DFT results

Calculations on K2BaGeO4 (I-4, No. 82) with r2SCAN meta-GGA yield a conduction-band effective mass of 0.45 m_0. Calculations on C6H10Cl2N2 (P-1, No. 2) with r2SCAN+rVV10 yield a conduction-band effective mass of 5.40 m_0. With r2SCAN+rVV10, we obtain for C12H9CoO4 (C2/c, No. 15) a conduction-band effective mass of 2.40 m_0. Calculations on Na2SrBe2F8 (R-3m, No. 166) with r2SCAN meta-GGA yield a conduction-band effective mass of 0.57 m_0. With r2SCAN meta-GGA, we obtain for RbP3O8 (P-3, No. 147) a conduction-band effective mass of 0.62 m_0. Calculations on C8H5F (P21/c) with r2SCAN+rVV10 yield a conduction-band effective mass of 3.90 m_0. With r2SCAN+rVV10, we obtain for C8H10CuNS (R3, No. 146) a conduction-band effective mass of 2.40 m_0. Calculations on Mo3SCl7 (Cm, No. 8) with r2SCAN+U+rVV10 yield a conduction-band effective mass of 2.60 m_0.